Crystal  Space group  Case  Method  Remark  Highest-frequency Γ mode without LO–TO splitting [cm⁻¹]
orthorhombic Au5Pt  #65  biaxial ε_∥ = -3.6%, (100) plane  r2SCAN  without LO-TO splitting  170